1. cesium copper vanadium sulfide Cs<sub>2</sub>CuVS<sub>4</sub> (Fddd): r2SCAN+rVV10 V/N 29 Å^3/atom
2. OsRhSb5Se (P1): r2SCAN+rVV10 V/N 24 Å^3/atom